Simulation summary

Ni2MnTe2 (space group No. 164); DFT-r2SCAN; density 7.33 g/cm³; energy above competing phases 227 meV/atom; cohesive energy 3.51 eV/atom; states at Fermi level 0.61 per eV per atom
CaIn2 (space group P63/mmc); DFT-r2SCAN; density 5.52 g/cm³; energy above competing phases -119 meV/atom; cohesive energy 2.89 eV/atom; states at Fermi level 0.12 per eV per atom
(100)-oriented Ge5Si3O16 surface (space group No. 65); DFT-r2SCAN; surface energy 1.20 J/m2
Ti5FeSi2B2 (space group No. 127); a learned potential, on a structure that the potential relaxed and DFT didn't; volume by a learned potential, on a structure that it relaxed and DFT didn't 13.31 Å³ per atom; formation energy by a learned potential, on a structure that it relaxed and DFT didn't -0.166 eV per atom; energy above rivals by a learned potential, on a structure that it relaxed and DFT didn't 586 meV per atom
Fe18Al20Ge (space group No. 10); DFT-r2SCAN; volume 13.2 Å³/atom
D022 TiAl3 (space group No. 139); r²SCAN+DMFT at 600 K with a fixed double counting, paramagnetic; paramagnet's gap by DMFT 0.0 eV; mass enhancement by DMFT 1.10; largest instantaneous local moment along one axis by DMFT 1.65 μB; paramagnet's largest lasting local moment along one axis by DMFT 0.10 μB [observed: TiAl3 (phase not stated): band gap = 0 eV (metallic, no gap)]
Al3NbO6 (space group No. 1), spin-restricted; DFT-r2SCAN; density 4.53 g/cm³; cohesive energy 6.49 eV/atom
GaMoO2 (space group No. 187); DFT-r2SCAN; density 5.50 g/cm³; energy above competing phases 319 meV/atom; cohesive energy 4.93 eV/atom; states at Fermi level 0.24 per eV per atom